Crystal & Case & Theory & Remark & Segregation energy from substitutional solution in bulk molybdenum (negative when the solute is bound) [eV] \\
\hline
bcc Mo Σ5 (310)[001] symmetrical tilt grain boundary with Al impurity & solute on the roomiest Mo site, 0.78 nm² of boundary per solute atom & r²SCAN & this method missed its lab check & 0.04 \\